Simulation summary

PET-OMAD-S+D3(BJ) (machine-learned potential) run on Al2AsSb in P3m1, Sn substituting for Sb, 1 in 9 finished: substitution energy = 1.08 eV
GGA-PBE run on TiAl in P-6m2, Pb substituting for Al, 1 in 18 finished: substitution energy = 0.93 eV
PET-OMat-S (machine-learned potential) run on Mo in Im-3m, Mn substituting for Mo, 1 in 32 finished: substitution energy = 0.49 eV
GGA-PBEsol run on Cd3Se2Te in P3m1, substitutional S impurity at the Se site (site 1 of 2), substitution level 1/18 finished: substitution energy = -0.05 eV